C16H18Cs2N4O12V2 in P-1, no. 2
functional: r²SCAN+rVV10
calculated Eg: 1.80 eV

olivine-type NaErGeO4
functional: HSE06
remark: 4f levels left out
calculated Eg: 5.53 eV

Rb2NaHfOF5 in I4mm, no. 107
functional: HSE06
calculated Eg: 6.62 eV

CaMoON2 in P1, no. 1
functional: HSE06
calculated Eg: 1.88 eV

Cs2AsH in Cmcm
functional: HSE06
calculated Eg: 1.62 eV

Ag14Sn2Se9 in P-1, no. 2
functional: r²SCAN
calculated Eg: 0.67 eV

K2CaCeTe4 in P2/m
functional: HSE06
calculated Eg: 1.20 eV

C14H18N4O4S2 in P-1, no. 2
functional: HSE06
calculated Eg: 3.21 eV